First-principles data

According to PBEsol, triclinic ordered Cs2Tl2Te2Se0.5S0.5 [P-1] (remark: doubtful: the cell and its end members may not have kept one structure) has a mixing energy relative to Cs2Tl2Te2S and Cs2Tl2Te2Se in the C2/m structure of 1.176 meV per atom.